crystal & space group & system & functional & remark & density of electronic states g(E) within roughly 0.2 eV on either side of the Fermi level [states/eV per atom] \\
\hline
BiCu & P6_3/mmc & (11-20)-oriented surface, 6.6 Å film & DFT-PBE & doubtful & 0.594 \\